DFT results

| Formula | Space group | Functional | Formation energy [eV atom⁻¹] |
|---|---|---|---|
| AlMo3N5 | #12 | DFT (r2SCAN) | -0.77 |